When Na₂TaVS₄ (No. 174) is calculated with r²SCANh, the median photon energy of the optical transitions is 3.792 eV.
When calcium nitride (Ca₃N₂) (No. 194) is calculated with G0W0+BSE, the median photon energy of the optical transitions is 4.007 eV.
We ran r²SCAN on alpha-magnesium sesquicarbide and found that its median photon energy of the optical transitions is 5.121 eV.
When indium monoselenide (InSe) (No. 58) is calculated with PBEsol, the median photon energy of the optical transitions is 2.987 eV.
When SeOCl₂ (No. 11) is calculated with HLE17, the median photon energy of the optical transitions is 5.900 eV.
When TaVP2O10 (P4mm) (at 4 GPa) is calculated with PBEsol, the median photon energy of the optical transitions is 5.916 eV.
When Li₆PO₅I (No. 216) is calculated with rSCAN, the median photon energy of the optical transitions is 9.761 eV.
When GaAlPAs (No. 25) is calculated with r²SCAN, the median photon energy of the optical transitions is 4.758 eV.
When LaCuS₂ (No. 194) is calculated with PBEsol, the median photon energy of the optical transitions is 5.260 eV.
When anatase TiO2 (I41/amd) (-1.5% uniaxial strain along [100]) is calculated with LAK, the median photon energy of the optical transitions is 6.019 eV, the E_strain is 2.537 meV per atom and the tension-positive uniaxial stress is -4.534 GPa.
We ran PBEsol on MgCu₂GeSe₄ (No. 82) and found that its median photon energy of the optical transitions is 2.103 eV.
We ran r²SCAN on Al₄SiO₄ (No. 36) and found that its median photon energy of the optical transitions is 6.179 eV.
When potassium niobate (KNbO₃) (No. 221) (+1% strain along the [001] axis, no transverse cell relaxation) is calculated with r²SCAN, the median photon energy of the optical transitions is 5.420 eV, the E_strain is 1.454 meV per atom and the tension-positive uniaxial stress is 4.021 GPa.
When Au₄CdHgBr₈ (No. 38) is calculated with MN15-L, the median photon energy of the optical transitions is 6.495 eV.
We ran mBJ on Pb₄SSe₂Te (No. 22) and found that its median photon energy of the optical transitions is 2.927 eV.
We ran TASK on LaTeO (No. 64) (remark: doubtful: so small a gap may close between the k-points) and found that its median photon energy of the optical transitions is 2.832 eV.